First-principles data

mono-F-terminated Si(100)-(2×1) (one F bonded to each dimer atom), etch step (*Si)SiF3 + *Ge-F → *Si + *Ge + SiF4(g) (SiF4 leaving, with a neighbour's F; once the site has reacted with 2 F2; Ge in place of one of the site's Si neighbours), lateral cell area of 1.18 nm² | r²SCAN+rVV10 | r(Si-F) at the TS, bond formed: 1.66 angstrom | r(Ge-F) at the TS, bond broken: 2.20 angstrom | Si–Si distance at the saddle point, bond broken by the reaction: 2.73 angstrom | lower bound on the magnitude of the transition-state imaginary frequency: 96 cm-1
OH-terminated α-cristobalite SiO2(101) with 4.9 single Si-OH groups per nm², band of the Si-O stretch of OH bonded to Si (mixed with the bend of OH bonded to Si; motion of the slab's own bonds; 4 modes per cell) at the reacting site before the step O-H* + RuCp2 → O-Ru(C5H5)* + CpH, lateral cell size 1.6 nm² | PBEsol (remark: such values missed their lab check in r2SCAN+rVV10) | harmonic band position averaged over modes with intensities as weights: 905 cm-1
V_O containing one H in amorphous In_2Ga_1Zn_3O_x, Ga–H–Zn bridge in charge state +1, Ga–H 1.57 Å, H–Zn 1.99 Å, min. H···O separation 2.41 Å | r2SCAN (remark: a learned potential made the glass; this method's wavenumbers just missed their lab check) | harmonic ν_max of H: 1887 cm-1 | Bader atomic charge of H: -0.41 e
Mo(OH) on the (321) surface of molybdenum | r²SCAN+rVV10//rev-vdW-DF2 (remark: the same calculation in rev-vdW-DF2 missed its lab check; some starts fell apart, so it may be short-lived) | formation energy relative to Mo(s), H2O(g) and H2(g): -1.21 eV
AlN(10-10), with one NH2 on each top Al and one H on each top N, band of the Al-N stretch of NH bonded to Al and Hf (mixed with the motion of the slab's own bonds; one mode per cell) at the reacting site after the step N-H* + Hf(NMe2)4 → N-Hf(NMe2)3* + HNMe2, 0.9 nm² cell | rev-vdW-DF2 (remark: the product may have lower forms) | average length of the stretching bonds: 1.824 angstrom
gas-phase ion-pair formation e⁻ + Mo(EtCp)(CO)2 → Mo(CO)2⁺ + EtCp⁻ + e⁻ | B2GP-PLYP-D3(BJ)//ωB97X-D3(BJ) (remark: not checked against measurements) | thermochemical threshold at 0 K: 10.05 eV
a 3-atom Al cluster on monolayer WSe2, lowest form found, unreacted with the surface | r²SCAN+rVV10 (remark: this method missed its lab check) | energy per atom above the bulk-metal reference: 2.01 eV | E_bind per atom, free-atom reference (positive = stable): 1.73 eV
gaseous AsS⁻, anion of: arsenic monosulfide | ωB97M-V//ωB97X-D3(BJ) | ground-state spin multiplicity (2S + 1): 3
CH3CO(ads) on O-precovered Ru(0001) with an O areal density of 13.8 × 10^14 cm⁻², simulation cell of 1.02 nm² in the surface plane | optB88-vdW//rev-vdW-DF2 (remark: the same calculation in rev-vdW-DF2 missed its lab check on clean surfaces) | ΔE_f (vs. CH4(g), H2O(g), H2(g)): 2.69 eV | adsorption energy penalty vs. the clean surface (positive = weaker binding): 1.38 eV
4H-carborundum, Sn_C defect, lattice site of multiplicity 2 and Wyckoff letter b, bonded to 4 Si, bond lengths averaging 1.88 Å | r²SCAN with HSE06 band edges (remark: the host's gap may be too narrow) | double donor level (+/2+) above E_v: 0.57 eV | double donor level (+/2+) below E_c: 2.56 eV | donor level (0/+) above E_v: 1.10 eV | donor level (0/+) below E_c: 2.03 eV
HI adsorbed on the O-precovered (10.7 nm⁻²), Al/Ni-terminated NiAl(110) surface, simulation cell of 0.94 nm² in the surface plane | rev-vdW-DF2 (remark: the surface itself rearranges; an adsorbed state may be short-lived) | adsorbate net charge from Bader charge analysis: 0.14 e | Δφ on adsorption: -0.41 eV | wavenumber of the stiffest harmonic adsorbate mode: 2128 cm-1
bare tungsten(110), reaction MeSH → SMe* + H* (by S-H scission; MeSH = methanethiol), lateral cell area: 1.13 nm² | r²SCAN+rVV10 (remark: not checked against measurements) | reaction energy from the separated reactants to the adsorbed products: -3.60 eV
Ge(111):H (1 H per top Ge), etch step (*Ge)3GeH + HCl(g) → (*Ge)2GeHCl + *GeH (HCl breaking the Ge-Ge back bond), periodic slab with a lateral area of 1.25 nm² | r²SCAN+rVV10 | zero-point contribution to the activation barrier measured from the adsorbed reactant: -0.05 eV | ΔE_ZPE of the transition state vs. separated reactants: -0.03 eV | ZPE correction to the reactant adsorption energy: 0.02 eV | ΔZPE of reaction, from isolated reactants to product: 0.06 eV
wurtzite AlN with 16.7% B on the cation sublattice, the B atoms filling neighboring basal planes in turn, single-domain configuration, supercell of Al40B8N48, σ_ij = 0 for all components | HSE06 (remark: not checked against measurements) | elastic stiffness constant C11: 375 GPa | elastic stiffness constant C12: 127 GPa | elastic stiffness constant C13: 114 GPa | elastic stiffness constant C33: 396 GPa | elastic stiffness constant C44: 120 GPa
(2×1)-reconstructed Si0.5Ge0.5(100) surface with each dimer atom terminated by one hydrogen atom, etch step (*Si)Si(OH)3 + H2O(g) → *SiH + Si(OH)4(g) (H2O breaking the last Si-Si back bond; once the site has reacted with 2 H2O), Si site with initial bond lengths Si–O 1.63, 1.64, 1.65 Å and Si–Si 2.36 Å, 2.36 Å bond cleaved, 1.22 nm² cell | r²SCAN+rVV10 (remark: one random arrangement of the alloy; so low a frequency is only rough) | TS imaginary frequency (lower bound): 153 cm-1
amorphous Ga-Zn-O with Ga:Zn = 1:5, Zn atom (with a share of the trapped electrons; neighbours O at 1.94, 2.00 and 2.16 Å; nearest metal Zn at 2.54 Å; 3.7 Å from the defect) at interstitial H (charge -1; as a hydroxyl; nearest metals Zn at 2.4 Å, Zn at 2.4 Å, Zn at 2.6 Å, Zn at 2.6 Å and Zn at 3.3 Å) | r2SCAN (remark: not checked against measurements; a learned potential made the glass; it may ionize in a larger cell; metals trap two of the electrons, and in HSE06 such forms are almost never as stable as charge +1; includes a lasting rearrangement of the glass; without the cell's charged background, about 0.2 eV higher per unit of positive charge; with the core hole its sign may differ) | initial-state Zn 1s core-level binding energy shift relative to the Zn average in the defect-free film: 0.46 eV | initial-state Zn 1s core-level binding energy shift relative to the same atom in the defect-free structure: 0.46 eV
reaction AlH2(Cp)* → AlH(Cp)* + H* on Al-terminated RuAl(100) | r²SCAN+rVV10//rev-vdW-DF2 (remark: this method puts whole depositions too far uphill) | Δ_rE for separately adsorbed species: 0.93 eV
wurtzite ZnO(0001) with a bridging hydroxyl coverage of 5.6 OH/nm², reaction O-H* + ZrCp(NMe2)3 → O-Zr(C5H5)(NMe2)2* + HNMe2 (first ligand exchange), 1.08 nm² slab cell | RPBE//r²SCAN+rVV10 (remark: r2SCAN+rVV10 missed its lab check on barriers; other bonds change too; the polar slab has an unscreened field) | energy barrier measured from the adsorbed state: 0.39 eV | ΔE_TS with reactants at infinite separation as reference: 0.84 eV | barrier for the back reaction of the adsorbed products: 0.34 eV | overall barrier height, largest energy difference between any state and a later, higher one, counting desorption: 0.84 eV
the first intermediate in the aqueous cleavage of the Si-Si bond of Si(GeH3)2(OH)-SiH3 (a cluster model of SiGe) by F⁻, 3 further explicit waters, etchant at 1 mol/L, associative path; at this point: adduct | ωB97M-V/SMD//B3LYP-D4 | Si-Si WBO (bond to leaving group): 0.93 | IAO charge on the central Si atom: 0.86 e | IAO atomic charge on the departing Si atom: 0.33 e | WBI(Si–F, new bond): 0.38
a-InGaZnO4, O atom (bonded to 2 Ga and 1 Zn; 3.68 Å from the defect) at an O vacancy (charge +2; the missing O was bonded to 1 Ga and 2 Zn; nearest metals Zn at 1.9 Å, Ga at 2.1 Å, Zn at 2.6 Å, Zn at 2.8 Å and Zn at 3.3 Å) | r2SCAN (remark: not checked against measurements; a learned potential made the glass; without the cell's charged background, about 0.2 eV higher per unit of positive charge; with the core hole its sign may differ) | initial-state O 1s core-level binding energy shift relative to the O average in the defect-free film: 0.11 eV | initial-state O 1s core-level binding energy shift relative to the same atom in the defect-free structure: 0.09 eV
the first intermediate in the aqueous cleavage of the Si-N bond of Si(NH2)2F-NHSiH3 (a cluster model of silicon nitride) by acid hydrolysis with H3O⁺, 3 further explicit waters, etchant at 1 mol/L, associative path; at this point: adduct | ωB97M-V/SMD//B3LYP-D4 | Wiberg bond order between the central Si and the leaving N: 0.82 | IAO charge on the central Si atom: 1.82 e | IAO atomic charge on the departing N atom: -1.17 e | WBI(Si–O, new bond): 0.43
the aqueous cleavage of the Si-Si bond of Si(OSiH3)2(SiH3)-SiH3 (a cluster model of silicon under its native oxide) by HF2⁻, 3 further explicit waters, etchant at 1 mol/L, associative path | LC-ωPBE-D3(BJ)/SMD//B3LYP-D4 (remark: this method missed its lab check; B3LYP-D4 and ωB97M-V disagree, so the saddle may be misplaced) | largest free energy barrier at 25 °C measured from the reactants or any preceding minimum: 78.7 kJ mol⁻¹ | log10 of the per-bond transition state theory rate in s⁻¹ at 25 °C in 1 M etchant: -1.0
gaseous GeH2(SMe2), name: (dimethyl sulfide)dihydridogermanium | ωB97M-V without VV10//ωB97X-D3(BJ) (remark: not checked against measurements) | electronic contribution to the mean static polarizability: 13.4 Å^3
gas-phase ligand-exchange reaction SnCl2 + Si2H6 → SnHCl + SiH3SiH2Cl | transition-state theory with Eckart tunneling on ωB97M-V//ωB97X-D3(BJ) (remark: not checked against measurements) | base-10 logarithm of the limiting high-pressure rate constant k_∞ in cm³ molecule⁻¹ s⁻¹ at 100 °C: -25.2 | base-10 logarithm of the limiting high-pressure rate constant k_∞ in cm³ molecule⁻¹ s⁻¹ at 200 °C: -22.9 | base-10 logarithm of the limiting high-pressure rate constant k_∞ in cm³ molecule⁻¹ s⁻¹ at 300 °C: -21.4 | base-10 logarithm of the limiting high-pressure rate constant k_∞ in cm³ molecule⁻¹ s⁻¹ at 400 °C: -20.3